Computed values

Q: What does r2SCAN+rVV10 give for HgAg2GeSe2S2 in C2?
A: The formation energy is -0.25 eV/atom.

Task: estimate the HSE06 result for orthorhombic VCaO3 in Pnma.
Answer: formation energy -2.90 eV/atom

Task: estimate the r2SCAN result for Zn3HgSe4 in Pmn21.
Answer: formation energy -0.69 eV/atom

Task: estimate the r2SCAN result for NbAs in P-6m2.
Answer: formation energy -0.79 eV/atom

Task: estimate the r2SCAN+rVV10 result for Al3PdSc3Ge2 in P-62m.
Answer: formation energy -0.86 eV/atom

Task: estimate the r2SCAN result for InCo8Zr3 in P3m1.
Answer: formation energy -0.19 eV/atom

Task: estimate the r2SCAN result for Sn4RhNi in P4/mmm.
Answer: formation energy -0.28 eV/atom

Task: estimate the r2SCAN+rVV10 result for ZnTl2Te2 in Ibam.
Answer: formation energy -0.37 eV/atom

Q: What does r2SCAN give for Pd4GeSi in Pnma?
A: The formation energy is -0.62 eV/atom.

Task: estimate the r2SCAN result for In32Sc15YO72 in P3.
Answer: formation energy -2.48 eV/atom

Q: What does r2SCAN give for Bi16CrTi15O56 in P-1?
A: The formation energy is -2.35 eV/atom.

Q: What does r2SCAN give for ZnCdCu4Pb2Se8 in P-42m?
A: The formation energy is -0.40 eV/atom.

Q: What does HSE06 give for BeAg2GeS4 in I-42m?
A: The formation energy is -0.48 eV/atom.

Q: What does B3LYP give for Al8Ga3YP12 in P1?
A: The formation energy is -0.86 eV/atom.

Task: estimate the r2SCAN result for Zn4NiCe in P-6m2.
Answer: formation energy -0.34 eV/atom

Task: estimate the PBEsol result for Sc3NiSi3 in C2/m.
Answer: formation energy -0.93 eV/atom